{"compound": "YTiIr₂Al", "space_group": "I4̄m2", "method": "r2SCAN", "formation energy from the elements [eV atom⁻¹]": -1.0}
{"compound": "Cr₂Pd₃Pt₃", "space_group": "Fmmm", "method": "r2SCAN", "formation energy from the elements [eV atom⁻¹]": -0.2}
{"compound": "Cu₂CdSiS₃Se", "space_group": "Cm", "method": "PBEsol", "formation energy from the elements [eV atom⁻¹]": -0.5}
{"compound": "Mg₂SnSiP₄", "space_group": "I4̄", "method": "MACE-MPA-0 (machine-learned potential)", "formation energy from the elements [eV atom⁻¹]": -0.4}
{"compound": "Zr₃Ti₅Au₂Ag₂", "space_group": "Imm2", "method": "PET-OMat-S (machine-learned potential)", "formation energy from the elements [eV atom⁻¹]": -0.2}
{"compound": "Ta2Pd4Au3", "space_group": "C2/m", "method": "r2SCAN", "formation energy from the elements [eV atom⁻¹]": -0.3}
{"compound": "NiCu3", "space_group": "P4/mmm", "method": "LDA", "remark": "doubtful: it includes the strain energy of another functional's geometry", "formation energy from the elements [eV atom⁻¹]": 0.0}
{"compound": "Ge₅Se₃S₃", "space_group": "Cm", "method": "HSE06", "remark": "doubtful: it includes the strain energy of another functional's geometry", "formation energy from the elements [eV atom⁻¹]": -0.1}
{"compound": "Ga₃Al₂P₂As₃", "space_group": "C2", "method": "PBEsol", "formation energy from the elements [eV atom⁻¹]": -0.4}
{"compound": "Ni3GeSe4", "space_group": "I-42m", "method": "HSE06", "remark": "doubtful: it includes the strain energy of another functional's geometry", "formation energy from the elements [eV atom⁻¹]": -0.2}
{"compound": "Sc₆Ga₂N", "space_group": "Fm3̄m", "method": "HSE06", "remark": "doubtful: it includes the strain energy of another functional's geometry", "formation energy from the elements [eV atom⁻¹]": -0.8}
{"compound": "TiRh₆Al₅", "space_group": "Cmmm", "method": "PET-MAD-S 1.6 (machine-learned potential)", "formation energy from the elements [eV atom⁻¹]": -1.1}